Calculated properties

Task: estimate the PBEsol result for MgBeSn2P4 [I-4] (remark: doubtful).
Answer: static εr 13.1

Task: estimate the r2SCAN result for AlWN3 [P21/m].
Answer: static εr 13.4

Task: estimate the PBEsol result for ordered In0.25Ga0.75P [P3m1] (-3.6% biaxial strain in the (10-10) plane, other dimensions held) (remark: doubtful).
Answer: static εr 12.0

Experimentally, unstrained ZnS (sphalerite, F-43m) has a static permittivity of 8.3 (at 10^12 Hz).
Task: estimate the r2SCAN result for zinc-blende ZnS [F-43m] (+2% uniaxial strain along [001]).
Answer: static εr 8.6

Task: estimate the PBEsol result for MgCd2STe2 [I-4m2] (remark: doubtful).
Answer: static εr 10.0

Q: What does r2SCAN give for Na2CdSTe [Cm]?
A: The static εr is 11.0.

Task: estimate the SG4 result for FrScSe2 [P63/mmc].
Answer: static εr 16.0

Q: What does r2SCAN give for BeNaAgSiSe4 [I-4] (-2.4% uniaxial strain along [110])?
A: The static εr is 8.8.

Q: What does PBEsol give for TaLi3O4 [C2/m] (remark: doubtful: two programs disagree under PBEsol)?
A: The static εr is 33.5.

Task: estimate the r2SCAN result for Ga3AlZn2O8 [R-3m].
Answer: static εr 10.1

Task: estimate the r2SCAN result for HgZnBe2S4 [P-42m] (-1% biaxial strain in the (001) plane).
Answer: static εr 10.1

Task: estimate the r2SCAN result for GaNaFr2Cl5F [I4mm] (+1.8% shear strain between [110] and [001]).
Answer: static εr 9.2

In the lab, NbLuO4 (C2/c) shows a static permittivity of 17.4 (ceramic, microwave frequency (GHz)).
Q: What does r2SCAN give for NbLuO4 [P2/c]?
A: The static εr is 17.7.

Task: estimate the r2SCAN result for AgLiZnTe2 [P3m1] (on the lattice of NaLiZnTe2) (remark: doubtful).
Answer: static εr 13.5

Q: What does r2SCAN give for Zn5MgSe6 [P3m1]?
A: The static εr is 8.9.

Q: What does PBEsol give for Ca2AgAlS4 [I-42m]?
A: The static εr is 7.5.

Task: estimate the PBEsol result for SnSi3GeO9 [C2].
Answer: static εr 16.2

Experiment gives TaLaCa2O6 (P21/c) a static permittivity of 23 (ceramic, at microwave frequency).
Task: estimate the r2SCAN+D3(BJ)-ATM result for TaLaCa2O6 [R-3].
Answer: static εr 28.6

Q: What does r2SCAN give for ZnLiCsSe2 [I-4m2] (on the lattice of CsLiZnS2)?
A: The static εr is 8.0.

Task: estimate the PBEsol result for B2AsP [P-4m2] (1 + 1 superlattice) (remark: doubtful).
Answer: static εr 9.8

Q: What does PBEsol give for In2P2S2TeSe5 [P1] (remark: doubtful)?
A: The static εr is 12.3.

Q: What does r2SCAN give for CaLi2SiSTe3 [Cm]?
A: The static εr is 12.3.

Task: estimate the r2SCAN+D3(BJ)-ATM result for KBrF [I4/mmm].
Answer: static εr 7.4

In the lab, BeO (wurtzite, P63mc) shows a static permittivity of 6.5 (293 K, at 1 MHz).
Task: estimate the r2SCAN result for zinc-blende BeO.
Answer: static εr 6.9

Task: estimate the r2SCAN result for BiTlAg2Cl6 [R3] (+3% biaxial strain in the (0001) plane, other dimensions held).
Answer: static εr 16.9

Q: What does PBEsol give for SnCdLi2TeSe3 [Cm] (remark: doubtful)?
A: The static εr is 10.0.

Task: estimate the r2SCAN result for InNaRb2F6 [I4/m] (+2.4% biaxial strain in the (110) plane) (remark: doubtful).
Answer: static εr 8.6

Task: estimate the PBEsol result for SnIrZrLi [F-43m].
Answer: static εr 27.6

Q: What does r2SCAN give for Ca2Si3O8 [C2/m]?
A: The static εr is 10.0.

When unstrained SiC (hexagonal (α), P63mc) is measured, the static permittivity is 10.
Task: estimate the PBEsol result for 10H-SiC [P3m1] (+1% biaxial strain in the (10-10) plane, other dimensions held).
Answer: static εr 10.7

Task: estimate the r2SCAN result for Lu2C3N6 [R-3c].
Answer: static εr 8.4

Q: What does PBEsol give for AuAg3S2 [R32]?
A: The static εr is 13.7.